Task: estimate the HSE06 result for As substituting for Si in TiRuSi in Pnma (1 in 8).
Answer: density of states N(E) averaged over approximately EF ± 0.4 eV 0.285 states/eV per atom

Q: What does LDA give for monoclinic Ca4Ir4RuAu3 in P2/m, monoclinic?
A: The density of states N(E) averaged over approximately EF ± 0.4 eV is 0.705 states/eV per atom.

Q: What does r²SCAN+D3(BJ) give for a neutral vacancy on the hafnium sublattice (8-fold site) in monoclinic Hf2STe3 in C2/m, monoclinic (periodic cell with 36 atoms)?
A: The density of states N(E) averaged over approximately EF ± 0.4 eV is 0.278 states/eV per atom.

Q: What does OFR2 give for trigonal CaMg6Y2 in P-31m, trigonal?
A: The density of states N(E) averaged over approximately EF ± 0.4 eV is 0.866 states/eV per atom.

Task: estimate the AM05 result for bromine at the tellurium position in cubic La3Te4 in I-43d, cubic (substitution level 1/16).
Answer: density of states N(E) averaged over approximately EF ± 0.4 eV 0.731 states/eV per atom

Q: What does MS-PBEl give for cubic HfMn4Ga in F-43m, cubic (remark: doubtful: the result may owe much to the strain of another method's geometry)?
A: The density of states N(E) averaged over approximately EF ± 0.4 eV is 1.186 states/eV per atom, the electron spin polarization in an energy window around EF is 26.97 % and the maximum spin magnetic moment on a single atom is 0.987 μ_B.

Q: What does LDA give for monoclinic Cu2HgSnSeTe3 in Cm, monoclinic?
A: The density of states N(E) averaged over approximately EF ± 0.4 eV is 0.162 states/eV per atom.

Q: What does AM05 give for zinc at the gallium position (next to 1 Fe and 10 Ga) in orthorhombic MnFeGa12 in Amm2, orthorhombic (substitution level 1/24) (remark: doubtful: the cells may differ in a second way, such as a distortion that only some of them made, so their differences needn't come from the stated change)?
A: The density of states N(E) averaged over approximately EF ± 0.4 eV is 0.346 states/eV per atom.